crystal  space group  system  method  volume [A^3/atom]
Mg3Sn3Se2Te4  C2/m  +1% uniaxial strain along [001]  MACE-MPA-0 (machine-learned potential)  28.4